Simulation summary

1. tetragonal Zr2RuPdBi2 [I-42d, tetragonal]: r2SCAN B/G ratio 2.42, speed of longitudinal sound waves 4.41 km s⁻¹, speed of sound (transverse waves) 2.28 km s⁻¹, average sound velocity 2.55 km s⁻¹, T_D 270 K, minimum lattice thermal conductivity 0.63 W m⁻¹ K⁻¹